Formula  Case  Functional  Result
Hf/C co-substituted zinc-blende AlN with cation-site Hf and anion-site C fractions of 8.33% and 8.33% respectively  stress-free, Al₄₄Hf₄C₄N₄₄ SQS supercell, one configuration  r2SCAN+rVV10  effective number of nearest neighbors of C 3.9; average bond length lav of C 1.979 Å
polar orthorhombic (Pca21) Hf₀.₅Zr₀.₅O₂ with C on 3.12% of the cation sites  stress-free, Zr₁₆Hf₁₅CO₆₄ SQS supercell, one configuration  r2SCAN+rVV10  effective number of nearest neighbors of C 3.0; average bond length lav of C 1.288 Å; effective number of nearest neighbors of Hf 6.7; average bond length lav of Hf 2.130 Å; effective number of nearest neighbors of Zr 6.7; average bond length lav of Zr 2.142 Å
layered hexagonal (held flat) AlN with Hf on 4.17% of the cation sites and C on 4.17% of the anion sites  stress-free, one quasi-random Al46Hf2C2N46 cell  r2SCAN+rVV10  effective number of nearest neighbors of C 4.8; average bond length lav of C 1.982 Å